Calculated properties

With r²SCAN, we obtain for monoclinic CdSnGeZnS<sub>4</sub> (Pm) a directionally averaged hole effective mass (harmonic mean) of 0.750 m_e.
Calculations on tetragonal silver aluminium telluride (P4<sub>2</sub>/m) with vdW-DF3-opt1 yield a directionally averaged hole effective mass (harmonic mean) of 0.503 m_e, a G<sub>VRH</sub> of 4.55 GPa, a Young's modulus E in the Hill approximation of 12.18 GPa, a stiffness matrix element C11 of 19.99 GPa and a stiffness matrix element C12 of 14.11 GPa.
Calculations on MgAc2O4 (I4/mmm) with r²SCAN yield a directionally averaged hole effective mass (harmonic mean) of 1.472 m_e.
With TASK, we obtain for orthorhombic PbGeSi<sub>4</sub> (Imm2) a directionally averaged hole effective mass (harmonic mean) of 0.136 m_e.
Calculations on monoclinic Be<sub>2</sub>Zn<sub>4</sub>Se<sub>2</sub>Te<sub>3</sub>S (Cm) with r²SCAN yield a directionally averaged hole effective mass (harmonic mean) of 0.305 m_e, a highest zone-center phonon frequency of the computed cell of 525.5 cm-1 and a ΔE<sub>mix</sub> vs. P3m1 BeZn<sub>2</sub>SeTe<sub>2</sub> and P3m1 BeZn<sub>2</sub>SeS<sub>2</sub> of 5.917 meV/atom.
Calculations on tetragonal In<sub>2</sub>Ga<sub>2</sub>AlAs<sub>5</sub> (I-4m2) with r²SCAN+rVV10 yield a directionally averaged hole effective mass (harmonic mean) of 0.124 m_e.
With r²SCAN+D3(BJ), we obtain for HgZn3S3Se (R3m) a directionally averaged hole effective mass (harmonic mean) of 0.399 m_e.
Calculations on trigonal Hf<sub>2</sub>SnS<sub>4</sub>Se<sub>2</sub> (P-3m1) with r²SCAN+D3(BJ) yield a directionally averaged hole effective mass (harmonic mean) of 0.559 m_e.
With rMGGAC, we obtain for tetragonal Pb<sub>2</sub>GaNbO<sub>6</sub> (I4/m) (remark: doubtful) a directionally averaged hole effective mass (harmonic mean) of 0.481 m_e.
With mBEEF, we obtain for rhombohedral In<sub>2</sub>Al<sub>2</sub>P<sub>3</sub>Sb (R3m) a directionally averaged hole effective mass (harmonic mean) of 0.273 m_e.
With GLLB-SC, we obtain for Ba3PCl3 (Pm-3m) a directionally averaged hole effective mass (harmonic mean) of 0.462 m_e.
Calculations on NaCuS (P4/nmm) with GGA-PBEsol yield a directionally averaged hole effective mass (harmonic mean) of 0.281 m_e, a G<sub>VRH</sub> of 28.67 GPa, a Young's modulus E in the Hill approximation of 73.08 GPa, a stiffness matrix element C11 of 109.3 GPa and a stiffness matrix element C12 of 21.50 GPa.